First-principles data

amorphous In-Ga-Zn oxide (In:Ga:Zn = 2:1:3), O atom (bonded to 4 Zn; 3.82 Å from the defect) at interstitial H (charge -1; as a hydroxyl; nearest metals Zn at 2.5 Å, Ga at 2.7 Å, Zn at 2.7 Å, In at 2.9 Å and In at 2.9 Å) / LAK on r2SCAN geometries (remark: such values missed their lab check; a learned potential made the glass; it may ionize in a larger cell; metals trap two of the electrons, and in HSE06 such forms are almost never as stable as charge +1; includes a lasting rearrangement of the glass) / NQCC C_Q for ¹⁷O: -1.30 MHz